{"compound": "tetragonal CrMoN2", "space_group": "P4/mmm", "method": "LDA+SOC", "DOS near E_F (about ±0.2 eV) [states/eV per atom]": 0.760, "highest spin moment of any atom [μB]": 2.030, "maximum absolute local orbital moment [μB]": 0.040}
{"compound": "tetragonal UNiP2", "space_group": "P4/nmm", "system": "+1% isotropic strain within the (001) plane", "method": "r2SCAN", "DOS near E_F (about ±0.2 eV) [states/eV per atom]": 0.664, "spin polarization P close to the Fermi level [%]": 63.91, "highest spin moment of any atom [μB]": 1.693}
{"compound": "monoclinic BaAgN", "space_group": "C2/c", "system": "uniaxially strained by -1.2% along [010]", "method": "PBE0", "calculated VBM–CBM gap [eV]": 1.80}
{"compound": "tetragonal Cd2Sn2STe3", "space_group": "P4mm", "system": "cell parameters taken from Pb2Sn2STe3", "method": "LDA (VWN)", "DOS near E_F (about ±0.2 eV) [states/eV per atom]": 0.276}
{"compound": "monoclinic Cu2MnF6", "space_group": "C2/m", "method": "vdW-DF-C09", "calculated VBM–CBM gap [eV]": 0.00}
{"compound": "CaSF6", "space_group": "C2/m", "method": "r2SCAN", "calculated VBM–CBM gap [eV]": 4.29}
{"compound": "orthorhombic BaAg2", "space_group": "Cmmm", "method": "PBEsol+D3", "remark": "doubtful: it includes the strain energy of another functional's geometry", "formation energy [eV atom⁻¹]": -0.19}
{"compound": "orthorhombic CoNi4Ru3", "space_group": "Cmm2", "method": "r2SCAN", "remark": "doubtful: it includes the strain energy of another functional's geometry", "formation energy [eV atom⁻¹]": 0.14}
{"compound": "Ca2PdAu3In2", "space_group": "P3m1", "method": "MACE-MPA-0 (machine-learned potential)", "lowest zone-center optical phonon frequency (negative if imaginary) [1/cm]": 40.69}
{"compound": "rhombohedral ScAuS2", "space_group": "R-3m", "method": "r²SCAN+SOC", "remark": "doubtful: it includes the strain energy of another functional's geometry", "formation energy [eV atom⁻¹]": -1.10}
{"compound": "orthorhombic V6MnCo", "space_group": "Amm2", "method": "PBEsol", "mean atomic volume [Å³/atom]": 12.0}
{"compound": "orthorhombic Ta6W5Ru", "space_group": "Immm", "method": "r2SCAN", "a-axis lattice constant [Å]": 4.555, "b lattice parameter [Å]": 6.441, "c [Å]": 13.63, "calculated density [g cm⁻³]": 17.49, "mean nearest-neighbour (NN) spacing [Å]": 2.780}
{"compound": "Rb2InBiBr6", "space_group": "Fm-3m", "method": "evGW0@r²SCAN", "strong-absorption onset (α = 10 μm⁻¹) [eV]": 2.419, "589 nm reflectivity [%]": 20.51, "real part of the complex refractive index at 589 nm": 2.595, "k at 589 nm": 0.366, "real part of the complex refractive index at 193 nm": 1.501, "k at 193 nm": 0.846}
{"compound": "FePtPd14", "space_group": "Amm2", "method": "EAM (force field)", "G_Hill [GPa]": 54.13, "Hill-averaged Young's modulus [GPa]": 148.6, "Poisson's ratio (Hill)": 0.373, "speed of sound (longitudinal, polycrystalline) [km/s]": 4.636, "transverse sound velocity v_t of the polycrystalline aggregate [km/s]": 2.088, "elastic Debye temperature θ_D [K]": 287.2}
{"compound": "ZrTiPd2Cu2Al2", "space_group": "P-4m2", "system": "+2.25% uniaxial strain along [001]", "method": "PBEsol", "mean atomic volume [Å³/atom]": 14.9}
{"compound": "triclinic C6H14F2N2O10Sn2", "space_group": "P-1", "method": "rVV10", "remark": "doubtful", "conduction-band effective mass [m0]": 3.12}
{"compound": "trigonal Sn3Ge2Pb7", "space_group": "P3m1", "method": "HSE06", "DOS near E_F (about ±0.4 eV) [states/eV per atom]": 0.173}
{"compound": "rhombohedral Ag3AsO3", "space_group": "R3c", "system": "+0.75% isotropic strain within the (0001) plane", "method": "r2SCAN", "a-axis lattice constant [Å]": 8.130, "c [Å]": 10.48, "calculated density [g cm⁻³]": 7.417, "mean nearest-neighbour (NN) spacing [Å]": 1.979, "minimum first-shell distance around Ag [Å]": 2.270, "longest center-to-vertex distance in the Ag coordination polyhedron [Å]": 2.545}
{"compound": "HfZrTiTe6", "space_group": "Cm", "system": "-1% uniaxial strain along [010]", "method": "r²SCAN+D3(BJ)", "DOS near E_F (about ±0.2 eV) [states/eV per atom]": 0.277, "elastic strain energy [meV per atom]": 0.695, "uniaxial stress (tension positive) [GPa]": -0.711}
{"compound": "UPSe", "space_group": "P4/nmm", "system": "+1.6% uniaxial strain along [001]", "method": "PBEsol", "mean lateral strain ε_lat [%]": -0.445}
{"compound": "tetragonal Y2Ni4AlSi3", "space_group": "P-4m2", "method": "PBEsol+DMFT", "largest persistent d-electron local moment in the paramagnet [μB]": 0.090, "largest instantaneous d-electron local moment [μB]": 1.002, "m*/m_band": 1.145}
{"compound": "Sc3As2Te", "space_group": "P-3m1", "method": "r2SCAN", "calculated VBM–CBM gap [eV]": 0.00}
{"compound": "V4CuNi3", "space_group": "Fmm2", "system": "-0.75% biaxial strain in the (001) plane", "method": "r2SCAN", "mean atomic volume [Å³/atom]": 11.7}
{"compound": "tetragonal Ta2CoZn", "space_group": "P4/mmm", "method": "HSE06", "DOS near E_F (about ±0.2 eV) [states/eV per atom]": 0.621, "mean Fermi velocity ⟨v_F⟩ [10⁵ m/s]": 4.705, "G_Hill [GPa]": 72.47, "Hill-averaged Young's modulus [GPa]": 192.4, "single-crystal elastic constant C11 [GPa]": 304.4, "single-crystal elastic constant C12 [GPa]": 163.4}